ωB97X-D3(BJ) run on gaseous Ta(tBu)Cl4⁺, doublet, cation of: (tert-butyl)tetrachlorotantalum finished: center-to-ligand Ta-C separation = 2.834 Å, center-to-ligand Ta-Cl separation = 2.226 Å, min ∠C-Ta-Cl = 81 °, maximum C–Ta–Cl valence angle = 180 °, Cl-Ta-Cl bond angle (min.) = 98 °, widest Cl–Ta–Cl angle = 118 °
ωB97X-D3(BJ) run on gaseous Ta(iPr)F4⁻, doublet, anion of: tetrafluoro(isopropyl)tantalum finished: center-to-ligand Ta-C separation = 2.192 Å, smallest tantalum–fluorine internuclear separation (central atom to ligand) = 1.947 Å, longest center-to-ligand Ta–F distance = 1.958 Å, min ∠C-Ta-F = 86 °, maximum C–Ta–F valence angle = 114 °, F-Ta-F bond angle (min.) = 84 °
ωB97X-D3(BJ) run on transition structure for formation of Ta(CH3)2Cl3 and SiH2ClCH3 via gas-phase ligand exchange of Ta(CH3)3Cl2 with SiH2Cl2, on the singlet potential energy surface finished: breaking Ta–C bond length = 2.21 Å, bond order (Mayer) of the Ta–C bond undergoing cleavage = 0.83, breaking Si–Cl bond length = 2.21 Å, bond order (Mayer) of the Si–Cl bond undergoing cleavage = 0.82, d(Ta–Cl) of the forming bond = 2.71 Å, Ta–Cl Mayer bond order (forming bond) = 0.35
ωB97X-D3(BJ) run on gaseous TaPhF4, name: tetrafluoro(phenyl)tantalum finished: center-to-ligand Ta-C separation = 2.122 Å, smallest tantalum–fluorine internuclear separation (central atom to ligand) = 1.863 Å, longest center-to-ligand Ta–F distance = 1.884 Å, min ∠C-Ta-F = 90 °, maximum C–Ta–F valence angle = 115 °, F-Ta-F bond angle (min.) = 90 °
ωB97X-D3(BJ) run on gaseous Ta(vinyl)F4⁻, doublet, anion of: tetrafluoro(vinyl)tantalum finished: center-to-ligand Ta-C separation = 2.043 Å, smallest tantalum–fluorine internuclear separation (central atom to ligand) = 1.911 Å, longest center-to-ligand Ta–F distance = 1.975 Å, min ∠C-Ta-F = 102 °, maximum C–Ta–F valence angle = 105 °, F-Ta-F bond angle (min.) = 86 °
PBE0-D3(BJ) run on gaseous TaEt3 (remark: a ground state's spin is unsure) finished: R(Ta-C), central atom-ligand = 2.049 Å, intrinsic atomic orbital charge on the central Ta = 0.77 e, QTAIM charge on the central Ta = 1.48 e
ωB97X-D3(BJ) run on gaseous TaEt⁻, quartet, anion of: ethyltantalum finished: center-to-ligand Ta-C separation = 2.193 Å
PBE0-D3(BJ) run on gaseous Ta(tBu)F4 finished: R(Ta-C), central atom-ligand = 2.139 Å, closest Ta-F separation between the central atom and its ligands = 1.857 Å, r_max(Ta–F), central atom to ligand = 1.880 Å, intrinsic atomic orbital charge on the central Ta = 2.06 e, QTAIM charge on the central Ta = 2.98 e